Calculated properties

RPBE-D3//r2SCAN+rVV10 predicts that H2 on α-quartz SiO2(0001) with 9.7 geminal silanols per nm² (coverage 0.70 per nm², intact) (remark: the same calculation in r2SCAN+rVV10 missed its lab check) has an adsorption energy (negative if bound) of -0.08 eV.